When Ru₁₃Sn₃ (space group Pm3̄m) is calculated with DFT-PBEsol, the ρ is 11.77 g/cm³, the average nearest-neighbour interatomic distance is 2.655 Å, the a-axis lattice constant is 6.177 Å and the average Ru-site bond length (first coordination sphere) is 2.814 Å. When Ni₄BSi (space group P4/mmm) is calculated with DFT-r2SCAN, the ρ is 7.080 g/cm³, the average nearest-neighbour interatomic distance is 2.144 Å, the a-axis lattice constant is 3.531 Å, the c lattice constant is 5.148 Å and the average distance from the Ni site to its 10 nearest neighbors is 2.388 Å. We ran r2SCAN+D3(BJ) on Sn₃TiS₄Se₄ (space group P2/m) and found that its ρ is 4.930 g/cm³, its average nearest-neighbour interatomic distance is 2.568 Å, its a-axis lattice constant is 6.066 Å, its cell parameter along the b axis is 3.680 Å, its c lattice constant is 12.80 Å and its angle between the a and c axes of the conventional cell is 90.83 degrees. When Ni₂IrPtCu₂Al₂ (space group P4̄m2) is calculated with DFT-r2SCAN, the ρ is 11.26 g/cm³, the average nearest-neighbour interatomic distance is 2.539 Å, the a-axis lattice constant is 4.251 Å, the c lattice constant is 5.597 Å and the average distance from the Ni site to its 8 nearest neighbors is 2.545 Å. When CaBiSe₂Br (space group C2/m) is calculated with DFT-r2SCAN, the ρ is 5.261 g/cm³, the average nearest-neighbour interatomic distance is 2.810 Å, the a-axis lattice constant is 13.94 Å, the cell parameter along the b axis is 4.177 Å, the c lattice constant is 10.56 Å and the angle between the a and c axes of the conventional cell is 91.90 degrees. We ran DFT-PBEsol on ZrMn₆AlIn₃Sn₂ (space group P6̄m2) (magnetic moments reversed on every other (101̄1) plane) and found that its ρ is 8.062 g/cm³ and its average nearest-neighbour interatomic distance is 2.637 Å. We ran DFT-r2SCAN on Mg₂TaS₃ (space group P3̄m1) and found that its ρ is 5.442 g/cm³, its average nearest-neighbour interatomic distance is 2.548 Å, its a-axis lattice constant is 3.477 Å, its c lattice constant is 9.494 Å and its average distance from the S site to its 6 nearest neighbors is 2.556 Å. When V2MoSe6 (space group P-6m2) is calculated with r2SCAN+rVV10, the ρ is 5.832 g/cm³, the average nearest-neighbour interatomic distance is 2.505 Å, the a-axis lattice constant is 3.326 Å, the c lattice constant is 19.96 Å and the average distance from the Se site to its 3 nearest neighbors is 2.505 Å. When Pt₃NiTe₈ (space group R3̄m) is calculated with r2SCAN+D3(BJ), the ρ is 8.791 g/cm³, the average nearest-neighbour interatomic distance is 2.627 Å, the a-axis lattice constant is 7.852 Å, the c lattice constant is 17.67 Å and the average distance from the Te site to its 3 nearest neighbors is 2.657 Å. When PdCo₂Pt₅Ni₂ (space group P2/m) is calculated with DFT-PBEsol, the ρ is 16.43 g/cm³, the average nearest-neighbour interatomic distance is 2.602 Å, the a-axis lattice constant is 4.572 Å, the cell parameter along the b axis is 2.685 Å, the c lattice constant is 10.91 Å and the angle between the a and c axes of the conventional cell is 96.55 degrees. We ran DFT-r2SCAN on LaPdCuGa (space group R3m) and found that its ρ is 7.758 g/cm³, its average nearest-neighbour interatomic distance is 2.661 Å, its a-axis lattice constant is 4.343 Å, its c lattice constant is 14.88 Å and its average distance from the Ga site to its 6 nearest neighbors is 2.563 Å. When Y₆Co₄AgAu (space group I4/mmm) is calculated with DFT-PBEsol, the ρ is 7.647 g/cm³, the average nearest-neighbour interatomic distance is 2.889 Å, the a-axis lattice constant is 4.706 Å, the c lattice constant is 21.06 Å and the average distance from the Co site to its 14 nearest neighbors is 3.085 Å. When K₃TaSeTe₃ (space group Cm) (Cm ordering, 50% unlike pairs) is calculated with DFT-HSE06, the ρ is 4.067 g/cm³ and the average nearest-neighbour interatomic distance is 2.812 Å. We ran r2SCAN+D3(BJ) on NS₂ (space group Im3̄) and found that its ρ is 2.108 g/cm³, its a-axis lattice constant is 9.039 Å and its average S-site bond length (first coordination sphere) is 1.540 Å. Experimentally, NS2 (phase not stated) has a density of 2.21 g/cm³. We ran DFT-PBEsol on WV₃C₂N₂ (space group P6̄m2) and found that its ρ is 8.742 g/cm³, its average nearest-neighbour interatomic distance is 2.087 Å, its a-axis lattice constant is 2.810 Å, its c lattice constant is 10.80 Å and its average distance from the W site to its 6 nearest neighbors is 2.112 Å. We ran DFT-r2SCAN on BaRa2Sc3Si3H3 (space group R3) and found that its ρ is 4.427 g/cm³, its average nearest-neighbour interatomic distance is 2.354 Å, its a-axis lattice constant is 8.039 Å, its c lattice constant is 16.32 Å and its average Sc-site bond length (first coordination sphere) is 1.987 Å.